First-principles data

Sr3Mg3CdLa in I4mm was studied in PET-MAD-S 1.6 (machine-learned potential), where its transverse speed of sound in a polycrystal equals 1.970 km/s and its elastic Debye temperature equals 200.2 K.